compound & symmetry & case & theory & remark & result \\
\hline
Ga2Pb & P-3m1 & - & DFT-r2SCAN & - & density of states within about 0.2 eV of the Fermi level 0.397 states/eV per atom; mean Fermi velocity 12.83 10⁵ m/s \\
HfZr$_{2}$Ti$_{2}$N$_{5}$ (hafnium zirconium titanium nitride) & R$\bar{3}$m & - & WC & - & theoretical band gap 0.00 eV \\
Na$_{5}$NiSO$_{2}$ & P4/mmm & - & DFT (LDA) & doubtful: it includes the strain energy of another functional's geometry & formation energy -1.16 eV/atom \\
Si$_{2}$GeSn & Cm & +0.5% (001) biaxial strain & GFN1-xTB (tight binding) & - & energy relative to the unstrained cell 0.479 meV/atom; mean in-plane stress, positive in tension 0.680 GPa \\
TmMn$_{6}$S$_{8}$ (thulium manganese sulfide) & P1 & - & DFT-PBE & - & lattice constant a 6.176 Å; lattice constant b 6.183 Å; lattice constant c 6.203 Å \\
magnesium metavanadate & C2/m & +0.8% [100] uniaxial strain & DFT-PBEsol & - & hole mass (harmonic mean over directions) 3.268 m_e; energy relative to the unstrained cell 0.024 meV/atom; uniaxial stress, positive in tension 0.236 GPa \\
HfZrCN & Cm & -1.6% [100] uniaxial strain & DFT (LDA) & - & longest distance from C to its first shell of neighbours 2.282 Å; mean transverse strain 0.389 % \\
GaAlAs$_{2}$ (gallium aluminum arsenide) & P3m1 & - & PBE+D3 & - & volume 23.3 Å³/atom \\
Pb$_{2}$SSe & R$\bar{3}$m & - & DFT-PBEsol & - & lattice constant a 4.245 Å; lattice constant c 20.79 Å; density 8.068 g/cm³; mean distance to the nearest neighbour 2.982 Å \\
EuOs$_{2}$B$_{2}$ (europium osmium boride) & Fddd & - & PBE+U & - & volume 15.4 Å³/atom \\
K$_{3}$Ta$_{2}$NbO$_{9}$ (potassium tantalum niobium oxide) & P4/mmm & +2% (110) biaxial strain & MACE-MPA-0 (machine-learned potential) & - & volume 13.5 Å³/atom \\
VCo$_{3}$N (vanadium cobalt nitride) & Pm$\bar{3}$m & +1.5% biaxial (001) strain at constant perpendicular cell length & DFT-PBE & - & density of states within about 0.2 eV of the Fermi level 1.081 states/eV per atom; spin polarisation near the Fermi level 37.67 %; largest spin moment on one atom 1.236 μB; energy relative to the unstrained cell 7.260 meV/atom; mean in-plane stress, positive in tension 7.339 GPa \\
half-Heusler TaFeSb & - & +3% [110] uniaxial strain & DFT-PBE & - & lowest optical phonon at the zone centre (negative if imaginary) 163.5 cm⁻¹; mean electronic relative permittivity 21.73; long-wavelength refractive index (mean over directions) 4.661 \\
10H-zinc sulphide & - & -1.5% [11$\bar{2}$0] uniaxial strain & Stillinger-Weber (force field) & - & energy relative to the unstrained cell 0.989 meV/atom; uniaxial stress, positive in tension -1.162 GPa \\
Si$_{4}$Ge$_{3}$Sn & Pm & +2% (001) biaxial strain & DFT-PBEsol & - & energy relative to the unstrained cell 8.955 meV/atom; mean in-plane stress, positive in tension 3.187 GPa \\
Sc$_{3}$NiB$_{4}$ (scandium nickel boride) & Immm & - & DFT-PBE & - & net magnetic moment 0.00 μB/atom \\